Calculated properties

Compound	Symmetry	System	Functional	Remark	Result
AlB₂N₃(1 0 0) surface	I4̄m2	film thickness 4.1 Å	GGA-PBEsol	-	average nearest-neighbor distance ⟨dNN⟩ 1.581 angstrom; height difference between the highest and lowest nuclei in the film 2.833 angstrom; shortest interatomic distance 1.512 angstrom
ordered Ta₀.₅Nb₀.₅SSe	Cm	2D sheet, 1-layer-thick film	PBE+D3(BJ)	-	average nearest-neighbor distance ⟨dNN⟩ 2.504 angstrom; thickness between the outermost atoms 3.345 angstrom; cell parameter a 3.376 angstrom; unit-cell parameter b 5.863 angstrom
ordered GaP₀.₄As₀.₆(112̄0) surface	R3m	film thickness 5.9 Å	GGA-PBEsol	-	average nearest-neighbor distance ⟨dNN⟩ 2.390 angstrom; height difference between the highest and lowest nuclei in the film 4.522 angstrom; shortest interatomic distance 2.319 angstrom
MnP-type NiSi	Pnma	(001) surface, 5.6 Å film	GGA-PBE	-	average nearest-neighbor distance ⟨dNN⟩ 2.255 angstrom; height difference between the highest and lowest nuclei in the film 4.170 angstrom; shortest interatomic distance 2.239 angstrom
CdInAlO₄(112̄0) surface	R3m	film thickness 6.6 Å	GGA-PBEsol	-	average nearest-neighbor distance ⟨dNN⟩ 1.963 angstrom; height difference between the highest and lowest nuclei in the film 5.679 angstrom; shortest interatomic distance 1.781 angstrom
Ta₂NbGe₄Si₂(0 0 1) surface	C222	film thickness 20.0 Å	GGA-PBEsol	-	average nearest-neighbor distance ⟨dNN⟩ 2.611 angstrom; height difference between the highest and lowest nuclei in the film 18.14 angstrom; shortest interatomic distance 2.521 angstrom
ordered Mg₀.₅Zn₀.₅O(112̄0) surface	P3m1	film thickness 9.8 Å	GGA-PBEsol	-	average nearest-neighbor distance ⟨dNN⟩ 1.929 angstrom; height difference between the highest and lowest nuclei in the film 8.236 angstrom; shortest interatomic distance 1.870 angstrom
InAl₂P₂As(1 0 0) surface	Imm2	film thickness 6.0 Å	GGA-PBEsol	-	average nearest-neighbor distance ⟨dNN⟩ 2.394 angstrom; height difference between the highest and lowest nuclei in the film 4.717 angstrom; shortest interatomic distance 2.327 angstrom
scheelite-type CaMoO₄(0 0 1) surface	-	film thickness 5.7 Å	GGA-PBEsol	-	average nearest-neighbor distance ⟨dNN⟩ 1.860 angstrom; height difference between the highest and lowest nuclei in the film 4.633 angstrom; shortest interatomic distance 1.748 angstrom
TiAl₂N₃(0 1 0) surface	Pmmn	film thickness 4.1 Å	GGA-PBEsol	-	average nearest-neighbor distance ⟨dNN⟩ 2.020 angstrom; height difference between the highest and lowest nuclei in the film 2.131 angstrom; shortest interatomic distance 2.009 angstrom
Au₃In(1 0 0) surface	I4/mmm	film thickness 6.2 Å	GGA-PBEsol	-	average nearest-neighbor distance ⟨dNN⟩ 2.867 angstrom; height difference between the highest and lowest nuclei in the film 4.524 angstrom; shortest interatomic distance 2.823 angstrom
ZrNbC2	R-3m	(11-20) surface, 8.0 Å film	r²SCAN	-	average nearest-neighbor distance ⟨dNN⟩ 2.173 angstrom; height difference between the highest and lowest nuclei in the film 6.366 angstrom; shortest interatomic distance 2.072 angstrom
rock-salt NbC(0 0 1) surface	-	film thickness 8.9 Å	r²SCAN	-	average nearest-neighbor distance ⟨dNN⟩ 2.139 angstrom; height difference between the highest and lowest nuclei in the film 6.783 angstrom; shortest interatomic distance 2.038 angstrom
KCrS2	R-3m	(11-20) surface, 5.4 Å film	r²SCAN	-	average nearest-neighbor distance ⟨dNN⟩ 2.504 angstrom; height difference between the highest and lowest nuclei in the film 4.760 angstrom; shortest interatomic distance 2.240 angstrom
NaYS2	R-3m	(11-20) surface, 6.0 Å film	GGA-PBE	-	average nearest-neighbor distance ⟨dNN⟩ 2.690 angstrom; height difference between the highest and lowest nuclei in the film 4.026 angstrom; shortest interatomic distance 2.602 angstrom
LiMgPdHg(1 1 0) surface	F4̄3m	film thickness 4.6 Å	GGA-PBE	-	average nearest-neighbor distance ⟨dNN⟩ 2.727 angstrom; height difference between the highest and lowest nuclei in the film 2.847 angstrom; shortest interatomic distance 2.679 angstrom
ordered W₀.₅Mo₀.₅GeSi	-	film, in (100) orientation,, thickness ≈ 8 Å, indices referred to the ordered cell, Sn substituted for the outermost Ge	GGA-PBE	-	average nearest-neighbor distance ⟨dNN⟩ 2.632 angstrom; thickness between the outermost atoms 7.956 angstrom; nearest-neighbor distance between a substituted site and the rest of the film 3.068 angstrom
SnSi₂CGe₂(1 0 0) surface	Imm2	film thickness 5.6 Å	LDA	-	average nearest-neighbor distance ⟨dNN⟩ 2.080 angstrom; height difference between the highest and lowest nuclei in the film 4.557 angstrom; shortest interatomic distance 1.767 angstrom
CdCl₂	R3̄m	2D sheet, 1-layer-thick film	PBE+D3(BJ)	-	average nearest-neighbor distance ⟨dNN⟩ 2.659 angstrom; thickness between the outermost atoms 2.929 angstrom; cell parameter a 3.844 angstrom
Hf₂N₂O(1 0 0) surface	C2/m	film thickness 4.4 Å	GGA-PBEsol	-	average nearest-neighbor distance ⟨dNN⟩ 2.033 angstrom; height difference between the highest and lowest nuclei in the film 3.538 angstrom; shortest interatomic distance 2.020 angstrom
ordered Zr₀.₅Ti₀.₅Se₁.₅Te₀.₅	Pm	2D sheet, 2-layer	PBE+D3(BJ)	-	average nearest-neighbor distance ⟨dNN⟩ 2.622 angstrom; thickness between the outermost atoms 9.724 angstrom; mean interlayer d-spacing 6.208 angstrom
ordered Ta₀.₇₅Nb₀.₂₅(0 1 0) surface	Cmmm	film thickness 4.7 Å	GGA-PBE	-	average nearest-neighbor distance ⟨dNN⟩ 2.708 angstrom; height difference between the highest and lowest nuclei in the film 2.167 angstrom; shortest interatomic distance 2.668 angstrom
ordered Zr₀.₅Hf₀.₅O₂(0 1 0) surface	P2₁/m	film thickness 5.2 Å	GGA-PBEsol	-	average nearest-neighbor distance ⟨dNN⟩ 2.006 angstrom; height difference between the highest and lowest nuclei in the film 3.649 angstrom; shortest interatomic distance 1.955 angstrom
Fe₃CoPdNi(0 1 0) surface	Amm2	film thickness 7.1 Å	LDA	-	average nearest-neighbor distance ⟨dNN⟩ 2.410 angstrom; height difference between the highest and lowest nuclei in the film 5.607 angstrom; shortest interatomic distance 2.350 angstrom
W2MoN3	P-6m2	(11-20) surface, 7.1 Å film	GGA-PBEsol	-	average nearest-neighbor distance ⟨dNN⟩ 2.101 angstrom; height difference between the highest and lowest nuclei in the film 5.554 angstrom; shortest interatomic distance 2.041 angstrom
MnCoB4	Pmm2	(110) surface, 4.7 Å film	GGA-PBEsol	doubtful	average nearest-neighbor distance ⟨dNN⟩ 1.773 angstrom; height difference between the highest and lowest nuclei in the film 3.039 angstrom; shortest interatomic distance 1.658 angstrom
NiSnAs₂(112̄0) surface	R3m	film thickness 6.0 Å	GGA-PBE	-	average nearest-neighbor distance ⟨dNN⟩ 2.361 angstrom; height difference between the highest and lowest nuclei in the film 4.872 angstrom; shortest interatomic distance 2.208 angstrom
SnSSe	P21/m	sheet, 2 layers	PBE+D3(BJ)	-	average nearest-neighbor distance ⟨dNN⟩ 2.627 angstrom; thickness between the outermost atoms 9.329 angstrom; mean interlayer d-spacing 5.981 angstrom
ordered CdS₀.₅Se₀.₅(1 1 0) surface	P4/mmm	film thickness 8.3 Å	GGA-PBEsol	-	average nearest-neighbor distance ⟨dNN⟩ 2.690 angstrom; height difference between the highest and lowest nuclei in the film 5.794 angstrom; shortest interatomic distance 2.586 angstrom
hcp Cd(0001) surface	P6₃/mmc	film thickness 10.6 Å	GGA-PBEsol	-	average nearest-neighbor distance ⟨dNN⟩ 2.994 angstrom; height difference between the highest and lowest nuclei in the film 7.931 angstrom; shortest interatomic distance 2.994 angstrom
LiNbS₃(112̄0) surface	R3c	film thickness 12.6 Å	GGA-PBE	-	average nearest-neighbor distance ⟨dNN⟩ 2.336 angstrom; height difference between the highest and lowest nuclei in the film 11.83 angstrom; shortest interatomic distance 2.201 angstrom
Nb₂Mo₃(1 0 0) surface	C2/m	film thickness 6.5 Å	r²SCAN	-	average nearest-neighbor distance ⟨dNN⟩ 2.623 angstrom; height difference between the highest and lowest nuclei in the film 4.858 angstrom; shortest interatomic distance 2.583 angstrom